DFT results

wurtzite Al₀.₆₇Sc₀.₃₃N alloyed with Zn at 2.08% of the metal sites and O at 2.08% of the non-metal sites, fully relaxed, one Al₃₁Sc₁₆ZnN₄₇O SQS, uniform switching through the layered hexagonal (P6_3/mmc) structure by r2SCAN+rVV10 -> P_sp (half the switching charge along c) 108.0 μC/cm2, average anion displacement relative to the cations 1.031 angstrom, mean effective charge of an anion over its switching displacement -3.01 e